DFT results

PET-OMat-S (machine-learned potential) gives Re$_2$N (P6$_3$/mmc, no. 194) a ΔE$_f$ of -0.03 eV/atom. Experimentally, Re2N (phase not stated) has a formation enthalpy of 1 kcal/mol, or 0.0145 eV/atom (298 K). PBEsol gives ScYN$_2$ (P3m1, no. 156) a calculated occupied-unoccupied gap of 0.000 eV.